First-principles data

NaSr2AcTe2Se2 [P2/m], under uniaxial strain of +3% in the [010] direction, other dimensions fixed; PBEsol (remark: doubtful); static εr 16
TiRuAuSn [I-4m2]; PBEsol; density of states within about 0.2 eV of the Fermi energy 0.874 states/eV per atom; average vF 2.366 10⁵ m/s; G_VRH 44.43 GPa; isotropic Young's modulus in the Voigt–Reuss–Hill (VRH) scheme 123.2 GPa; elastic constant C11 213.7 GPa; elastic constant C12 171.2 GPa
CsK2Na2H5 [C2/m]; PET-MAD-S 1.6 (machine-learned potential); heat of formation -0.2 eV per atom
Cd2SnSiAs4 [I-42m]; HSE06; heat of formation -0.2 eV per atom
TiTaCu2 [P2/m]; r2SCAN; density of states within about 0.2 eV of the Fermi energy 0.745 states/eV per atom; average vF 4.139 10⁵ m/s
alpha-B, 2.5 GPa; r2SCAN; bulk modulus B0 225 GPa; vs measured: B (phase not stated) at ambient pressure: bulk modulus = 178 GPa
Ca5MgLa4 [P2/m]; HISS; cell volume per atom 41 A^3/atom
AsP3Te6 [Pm]; rVV10 (remark: doubtful: the cell and its end members may not have kept one structure); mixing energy relative to As2Te3 and P2Te3 in the R-3m structure -13.69 meV/atom
ordered Mo2Si0.75Ge0.25 [P422]; PBEsol; bulk modulus B0 254 GPa
C49 TiSi2, under uniaxial strain of +4.5% in the [001] direction, other dimensions fixed; rMS-RPBEl; computed electronic band gap 0.0 eV; vs measured: unstrained TiSi2 (C49, Cmcm): band gap = 0 eV (metallic, no gap)
BaGa3Al [I4mm]; HSE06; heat of formation -0.4 eV per atom
LiSe8 [C2/m]; rVV10; cell volume per atom 26 A^3/atom